DFT results

1. SiO2(101) (α-cristobalite, 4.9 single silanols/nm²), band of the Si-O stretch of OH bonded to Si (mixed with the motion of the slab's own bonds; bend of OH bonded to Si; the higher in wavenumber of 2 such; 4 modes per cell) at the reacting site before the step Ga-O-H* + HfCl4 → Ga-O-HfCl3* + HCl (earlier: GaMe3 binds at O-H and loses Me as CH4, then H2O replaces the grafted group's Me with OH, releasing CH4 (twice)), cell covering 1.6 square nanometres: rev-vdW-DF2 (remark: such values missed their lab check in r2SCAN+rVV10) intensity-weighted mean harmonic frequency 951 cm⁻¹